DFT results

TaRhPdAg in Pmmm was studied in r²SCAN, where its mass per unit volume equals 13.29 g cm⁻³, its average nearest-neighbor distance ⟨dNN⟩ equals 2.695 angstrom, its lattice constant a equals 3.657 angstrom, its cell parameter along the b axis equals 3.959 angstrom, its c equals 4.300 angstrom and its mean distance between the tantalum site and the 12 closest atoms equals 2.813 angstrom.
Within PET-MAD-S 1.6 (machine-learned potential), In3BSbPAs2 in Cm is found to have a Debye temperature from elastic constants of 254.5 K.
As1 Ru1 Te1 in P21/c was studied in PET-OMat-S+D3(BJ) (machine-learned potential), where its heat of formation equals -0.4 eV atom⁻¹.
Within PET-OMat-S (machine-learned potential), BaSrZnGa in R3m (remark: without LO-TO splitting) is found to have an ω_max(Γ) of 162 cm^-1.
Within MACE-MPA-0 (machine-learned potential), Ga2 In1 N3 Zr6 in C2/m is found to have a volume per atom of 17 Å³/atom.
Sc2AsTe in R3m was studied in r²SCAN, where its intrinsic resistivity at 300 K equals 41 μΩ cm.
TaSiSb in P4/nmm was studied in MACE-MPA-0 (machine-learned potential) (remark: without LO-TO splitting), where its ω_max(Γ) equals 316 cm^-1.
Within HSE06, Al1 Ge1 Sc1 in P-62m is found to have a density of states within about 0.2 eV of the Fermi energy of 0.335 states/eV per atom.
Ga2 Se1 Te2 in Cc (-0.5% biaxial strain in the (010) plane) was studied in GGA-PBEsol, where its min. optical phonon freq. at Γ (imag. as negative) equals 36.35 cm^-1.
Al4P3Sb in Amm2 (-3.6% uniaxial strain along [100], other dimensions held) was studied in HSE06, where its theoretical lowest direct band-gap energy E_dir equals 0.701 eV.
Ag1 Ba2 P1 in R3m was studied in PET-OMat-S (machine-learned potential), where its volume per atom equals 40 Å³/atom.
Within r²SCAN, ordered In0.5Al0.5As0.25Sb0.75 in P-4m2 (remark: without LO-TO splitting) is found to have an ω_max(Γ) of 329 cm^-1.